Computed values

Calculations on a ferroelectric o-phase (Pca21) Hf0.5Zr0.5O2 (001) layer between two grounded W (110) contacts (8 cation planes thick, ordered alloy, bcc W strained to fit the film, abrupt single-domain model, polarization counted from cubic fluorite, with Ta in place of all the outermost cations and 1/2 O added for each outermost cation at its top interface, polarized away from the top interface) with TASK on r2SCAN+rVV10 geometries (remark: the same calculation in HSE06 missed its lab check) yield a φBn at the interface where P points from the electrode into the film of 2.34 eV, a Φn (P pointing toward the interface) of 2.36 eV, a p-type Schottky barrier with polarisation pointing away from the interface of 3.05 eV and a hole barrier Φh at the interface with positive bound polarization charge of 3.03 eV.